Within r2SCAN+rVV10 on rescaled PBEsol geometries, a step kink (step edge ∥ [1-10]) on the (110) surface of copper (Fm-3m) (unreconstructed, from the vicinal (15 17 -3) surface with kinks 7.6 Å apart and terraces 9.5 Å wide) (remark: this method missed its lab check; not converged with the slab's thickness or the k-mesh) is found to have a mean distance between thermal kinks (estimated at 25 °C for independent kinks) of 110 nm.